Calculated properties

compound  symmetry  case  method  remark  total energy with respect to the C2/m configuration with 47% unlike-atom pairs [meV/atom]
FeCo₃Si₂  Cm  Cm order with 53% unlike pairs  hybrid DFT (HSE06)  doubtful: it includes the strain energy of another functional's geometry  162.3